Simulation summary

With ωB97M-V//ωB97X-D3(BJ), we obtain for the gas-phase dissociation AlMe(NEt2)⁺ → AlMe + NEt2⁺ (rearranged) (remark: not checked against measurements) a D(0 K) of 1.70 eV.
Calculations on the gas-phase dissociation EtCOOH⁺ → CH3CH2CO⁺ + OH (parent molecule: propionic acid) with ωB97M-V//ωB97X-D3(BJ) (remark: not checked against measurements) yield a D(0 K) of 1.13 eV.
With ωB97M-V//ωB97X-D3(BJ), we obtain for the gas-phase dissociation SiHF2Br⁺ → SiHFBr⁺ + F (remark: not checked against measurements) a D(0 K) of 3.50 eV.
Calculations on I⁻ formation from gas-phase SiClI3⁻ by neutral loss of SiClI2 with ωB97M-V//ωB97X-D3(BJ) (remark: not checked against measurements) yield a D(0 K) of 1.62 eV.
Calculations on the gas-phase dissociation GaMe(O2CH)⁻ → Ga(O2CH)⁻ (rearranged) + CH3 with ωB97M-V//ωB97X-D3(BJ) (remark: not checked against measurements) yield a D(0 K) of 2.61 eV.
Calculations on the reaction SiF(NH2)2⁺(g) → Si(NH2)2(g) + F⁺(g) with ωB97M-V//ωB97X-D3(BJ) (remark: not checked against measurements) yield a D(0 K) of 15.61 eV.
Calculations on the gas-phase dissociation ZnEt(NHtBu)⁺ → Zn(NHtBu)⁺ + C2H5 with ωB97M-V//ωB97X-D3(BJ) (remark: not checked against measurements) yield a D(0 K) of 2.81 eV.
With ωB97M-V//ωB97X-D3(BJ), we obtain for the gas-phase dissociation Sn(vinyl)3⁺ → Sn(vinyl)2⁺ + C2H3 (remark: not checked against measurements) a D(0 K) of 3.39 eV.
With ωB97M-V//ωB97X-D3(BJ), we obtain for the gas-phase dissociation Co(CO)2(NO)⁺ → Co(CO)(NO)⁺ + CO (remark: not checked against measurements; unsure, as CCSD(T) disagrees; spin-contaminated) a D(0 K) of 1.14 eV.
With ωB97M-V//ωB97X-D3(BJ), we obtain for the gas-phase dissociation RuO2(OH)⁺ → RuO2 + OH⁺ (remark: not checked against measurements) a D(0 K) of 5.85 eV.
Calculations on the gas-phase dissociation ZrCl4(NCMe)⁺ → ZrCl3(NCMe) + Cl⁺ (NCMe: acetonitrile) with ωB97M-V//ωB97X-D3(BJ) (remark: not checked against measurements) yield a D(0 K) of 7.97 eV.
With ωB97M-V//ωB97X-D3(BJ), we obtain for Co⁺ formation from Co(CO)⁺ via CO loss in the gas phase (remark: not checked against measurements; unsure, as CCSD(T) disagrees) a D(0 K) of 1.64 eV.